First-principles data

Within r2SCAN on r2SCAN+rVV10 geometries, a free-standing (101) film of 6 cation layers cut from tetragonal (P42/nmc) HfO2 (indexed on a 3.6 × 3.6 × 5.2 Å cell, bare, doped with 1 Ti for Hf per 45 Å² cell, dopants in the outermost cation layer) (remark: the same calculation in r2SCAN+rVV10 missed its lab check; includes the doped film's leaving its phase) is found to have a segregation energy from the film's middle (negative if favorable) of -1.095 eV per Ti.
Within r2SCAN+rVV10, WF$_{6}$/fluorinated rutile-SnO$_{2}$(110) (F_t 4.7 nm⁻², F_br 4.7 nm⁻²) (intact molecule, surface coverage 0.78 nm^-2) (remark: not checked against measurements; depends on the slab's thickness) is found to have an adsorption energy (negative if bound) of -0.40 eV.
SiHCl$_{3}$ adsorbed on CoSi$_{2}$(110) exposing both Co and Si atoms was studied in r2SCAN+rVV10//rev-vdW-DF2 (remark: the same calculation in rev-vdW-DF2 missed its lab check on binding energies; some starts fell apart, so it may be short-lived), where its harmonic free energy of adsorption at 10 Pa (200 °C) equals 0.73 eV, its harmonic free energy of adsorption at 10 Pa (300 °C) equals 0.97 eV and its harmonic free energy of adsorption at 10 Pa (400 °C) equals 1.20 eV.
The reaction N-H* + MoCl5 → N-MoCl4* + HCl at a full inhibitor layer of butylamine (bound by BuNH2 → C4H11N*; 1.7 per nm²), less one molecule per cell, on amorphous Si3N4 with 4.3 NH2 and 4.3 NH per nm² (1.16 nm² cell, gas at 10 Pa) was studied in transition-state theory on rev-vdW-DF2//r2SCAN+rVV10 (remark: not checked against measurements; an unconfirmed saddle; its edge-sharing tetrahedra may be unusually reactive; one patch of a glass that a learned potential made; the slab has a lower form; with estimated vibrations), where its Arrhenius activation energy of the reaction from the adsorbed state (400 °C) equals 0.40 eV, its log10 of the rate constant of the reaction from the adsorbed state in s⁻¹ (400 °C) equals 10.2, its log10 of the reverse rate constant in s⁻¹ (400 °C) equals 10.3 and its log10 of the reaction probability per collision (400 °C) equals 0.0.
Within scalar-relativistic LDA, the isolated neutral P–Pt diatomic system (lowest-energy electronic solution found, vs. two non-interacting atoms) (remark: not checked against measurements; lacks spin-orbit coupling, which matters here) is found to have an interaction energy (1.6 Å apart) of -0.217 eV, an interaction energy (1.8 Å apart) of -4.644 eV and an interaction energy (2 Å apart) of -5.643 eV.
Within r2SCAN ΔSCF on r2SCAN+rVV10 geometries, an Al atom (bonded to 3 Cl, and to Ir of the surface) of intact adsorbed AlCl3 on pristine Ir(111) (areal coverage of 0.98 per square nanometer) (remark: its lab check passed, but had no case like this; its calibration, in a metal, may not carry over) is found to have a core-level Al 2p3/2 binding energy (from the Fermi level, calibrated to one measured line) of 73.53 eV.
Within transition-state theory with Eckart tunneling on PBE0-D3(BJ)//ωB97X-D3(BJ), the ligand redistribution IrF$_{6}$(g) + SiCl$_{4}$(g) → IrClF$_{5}$(g) + SiCl$_{3}$F(g) (remark: not checked against measurements; strong spin-orbit coupling is left out) is found to have a log10 of the rate constant in cm³ molecule⁻¹ s⁻¹ (100 °C, high-pressure limit) of -27.7, a log10 of the rate constant in cm³ molecule⁻¹ s⁻¹ (200 °C, high-pressure limit) of -24.7, a log10 of the rate constant in cm³ molecule⁻¹ s⁻¹ (300 °C, high-pressure limit) of -22.7 and a log10 of the rate constant in cm³ molecule⁻¹ s⁻¹ (400 °C, high-pressure limit) of -21.3.
A Cl atom (in ClF; bonded to F, and to O of the surface) of reacted ClF3 (split into ClFO (with O from the slab, with no bond to the surface) and 2 × F (on Si)) on dehydrated amorphous SiO$_{2}$ with strained, exposed Si sites and 1.4 free OH/nm² (areal coverage of 0.69 per square nanometer) was studied in r2SCAN+rVV10 (remark: one small patch, and a learned potential made the glass; the surface is metastable, as it has a lower form; other products may be lower), where its bond length Cl-F equals 1.69 Å, its bond length Cl-O (to the surface) equals 1.49 Å and its height above the adsorbate-free surface's top heavy atom equals 1.8 Å.
An O atom (neighbours Ga at 1.87 Å (which has 4 O), Ga at 1.88 Å (4 O), In at 2.12 Å (4 O); 2.82 Å from the defect) at an O vacancy (charge +1; the missing O was bonded to 1 In, 1 Ga and 1 Zn; nearest metals Ga at 1.7 Å, In at 1.9 Å, Zn at 2.0 Å, Ga at 3.2 Å and Zn at 3.5 Å) in non-crystalline In–Ga–Zn oxide with [In]:[Ga]:[Zn] = 2:1:1 was studied in r2SCAN (remark: not checked against measurements; a learned potential made the glass; this form is never the stable one in HSE06), where its isotropic ¹⁷O hyperfine coupling equals -49.7 MHz, its principal ¹⁷O hyperfine value (smallest in size) equals -40.6 MHz, its principal ¹⁷O hyperfine value (middle in size) equals -40.7 MHz and its principal ¹⁷O hyperfine value (largest in size) equals -67.8 MHz.
Within harmonic transition-state theory on optB88-vdW//rev-vdW-DF2, C$_{2}$H$_{4}$* → CH$_{2}$CH* + H* on Rh(111) already carrying 4.0 × 10¹⁴ C adatoms/cm² (simulation cell of 1.01 nm² in the surface plane) (remark: the same calculation in rev-vdW-DF2 missed its lab check on clean surfaces' barriers; any barrier to entering the layer is left out) is found to have a log10 of the reaction probability per collision from the gas (300 °C, if the layer doesn't block it) of -0.2.
The reaction C2H4(g) → C2H4* (addition to dangling bonds; one C atom bonds to each site) at neighbouring atoms of two dimers in one row (bare Si and bare Si) on 2×1 reconstruction of the clean Si(001) surface (2.36 nm² slab cell) was studied in transition-state theory on HSE06-D3(BJ)//r2SCAN+rVV10 (remark: r2SCAN+rVV10 missed its lab check on barriers; a state with two lone dangling bonds may have a lower, spin-polarized form), where its log10 of the rate of crossing the barrier in s⁻¹ (from the gas at 1 Torr, per free site, 800 °C) equals 4.4, its log10 of the rate of crossing the barrier in s⁻¹ (from the gas at 1 Torr, per free site, 1000 °C) equals 4.1, its log10 of the rate constant of crossing the barrier in s⁻¹ (from the adsorbed state, 400 °C) equals 10.8, its log10 of the rate constant of crossing the barrier in s⁻¹ (from the adsorbed state, 600 °C) equals 11.3, its log10 of the rate constant of crossing the barrier in s⁻¹ (from the adsorbed state, 800 °C) equals 11.5 and its log10 of the rate constant of crossing the barrier in s⁻¹ (from the adsorbed state, 1000 °C) equals 11.7.
orthorhombic (oIII, Pca2_1) Hf$_{0.5}$Zr$_{0.5}$O$_{2}$ with 3.12% of its oxygen sites left vacant without charge compensation (Hf$_{16}$Zr$_{16}$O$_{62}$ SQS (one configuration), (001) film, in-plane strain 0% biaxial, single domain, long axis labelled 1, polarization axis labelled 3 with its sense taken from the fluorite parent) was studied in PBEsol (remark: not checked against measurements), where its elastic constant C44 equals 86 GPa, its elastic constant C55 equals 89 GPa and its elastic constant C66 equals 128 GPa.